wurtzite GaN in P63mc, Fe on Ga's site next to Sn on Ga's site, charge +1, spin 5/2, about Cs symmetry, nucleus: Ga with 4 N at 1.92 to 1.97 Å, 3.23 Å from the atom with the most spin, mean of 2 alike by r2SCAN on HSE06 geometries (remark: the isotropic part lacks core polarization; in a test radical the isotropic part was over 25% off the all-electron value) -> isotropic ⁶⁹Ga hyperfine coupling a 8.33 MHz, axial ⁶⁹Ga hyperfine coupling b (A∥ = a + 2b) 1.14 MHz
beta-gallium oxide in C2/m, monoclinic, Tc at the Ga position, charge +2, spin 1, on the Ga site with 6 O at a mean 2.00 Å, about C1 symmetry, nucleus: Ga with 6 O at 1.91 to 2.18 Å, 3.17 Å from the atom with the most spin by r2SCAN on HSE06 geometries (remark: the isotropic part lacks core polarization; in a test radical the isotropic part was over 25% off the all-electron value) -> isotropic ⁶⁹Ga hyperfine coupling a 38.5 MHz, axial ⁶⁹Ga hyperfine coupling b (A∥ = a + 2b) 1.55 MHz
zinc-blende GaP in F-43m, Si on Ga's site next to a vacancy of Ga, charge +1, spin 3/2, about Cs symmetry, nucleus: Ga with 4 P at 2.34 to 2.39 Å, 5.98 Å from the atom with the most spin, mean of 2 alike by r2SCAN on HSE06 geometries (remark: the ground state is unsure; the isotropic part lacks core polarization; in a test radical the isotropic part was over 25% off the all-electron value) -> isotropic ⁶⁹Ga hyperfine coupling a -16.0 MHz, axial ⁶⁹Ga hyperfine coupling b (A∥ = a + 2b) 1.06 MHz
gallium(III) arsenide, Ga_As–Ga_As complex, charge +1, spin 1/2, about Cs symmetry, nucleus: Ga with 3 As at 2.45 to 2.54 Å and 1 Ga at 2.56 Å, 5.14 Å from the atom with the most spin by PBEsol on HSE06 geometries (remark: the ground state is unsure; the isotropic part lacks core polarization) -> isotropic ⁶⁹Ga hyperfine coupling a -14.7 MHz, axial ⁶⁹Ga hyperfine coupling b (A∥ = a + 2b) -1.11 MHz